Simulation summary

Q: What does TASK give for the point defect Ge_P in Cd2Si2PAs3 (space group C2) (1 in 4)?
A: The total magnetization of the cell is 0.999 μB and the largest local spin magnetic moment μ_spin is 0.280 μB.

Q: What does r²SCAN give for the point defect S_O (site 3 of 3) in Hf3VO8 (space group C2/m) (1 in 32)?
A: The total magnetization of the cell is 4 μB and the largest local spin magnetic moment μ_spin is 0.878 μB.

Q: What does r2SCAN+rVV10 give for the point defect Se_I (next to 2 Ca and 1 Sr) in a sheet of Sr2CaI6 (1 in 18)?
A: The total magnetization of the cell is 1 μB and the largest local spin magnetic moment μ_spin is 0.603 μB.

Q: What does HSE06+D3(BJ) give for the point defect Ta_Bi (next to 3 Bi) in sulphotsumoite (Bi3Te2S) (1 in 18) (remark: doubtful: a missing or small moment may come from starting with too little spin, or none)?
A: The total magnetization of the cell is 0.000 μB and the largest local spin magnetic moment μ_spin is 0.000 μB.

Task: estimate the PBEsol+SOC result for the neutral point defect V_Pm in Pm2O3 (space group P-3m1) (30-atom cell) (remark: 4f moments left out).
Answer: total magnetization of the cell 2.991 μB, largest local spin magnetic moment μ_spin 0.464 μB and largest magnitude of the atomic orbital moment μL 0.003 μB

Task: estimate the r²SCAN result for the neutral point defect V_Ti in Mg2HfTiN4 (space group P2/m) (32-atom cell) (remark: doubtful: the moment doesn't fit the electron count, so bands are partly filled on this k-mesh).
Answer: total magnetization of the cell 2.79 μB and largest local spin magnetic moment μ_spin 0.410 μB

Task: estimate the TASK result for Ga substituting for Mg (site 1 of 2) in Mg3MoN4 (space group Pmn21) (1 in 12).
Answer: total magnetization of the cell 1 μB and largest local spin magnetic moment μ_spin 0.271 μB

Q: What does r2SCAN+rVV10 give for the point defect O_N in H4MnAs3NS6 (space group R3) (1 in 4)?
A: The total magnetization of the cell is 19 μB and the largest local spin magnetic moment μ_spin is 4.405 μB.

Task: estimate the TASK result for the point defect Si_Al in AlB2N3 (space group P6_3mc) (12.5% Si).
Answer: total magnetization of the cell 1 μB and largest local spin magnetic moment μ_spin 0.108 μB

Task: estimate the r²SCAN result for Cl substituting for O in NiPtO3 (space group R-3) (1 in 24) (remark: not the ground state).
Answer: total magnetization of the cell 15 μB and largest local spin magnetic moment μ_spin 1.637 μB

Q: What does BLYP give for vanadium replacing Si (site 2 of 2) in SiO2 (space group Ibam) (1 in 12)?
A: The total magnetization of the cell is 1 μB and the largest local spin magnetic moment μ_spin is 0.887 μB.

Q: What does r2SCAN+D3(BJ) give for a neutral Zr vacancy in vacancy-ordered double perovskite Rb2ZrCl6 (space group Fm-3m) (36-atom cell)?
A: The total magnetization of the cell is 4 μB and the largest local spin magnetic moment μ_spin is 0.620 μB.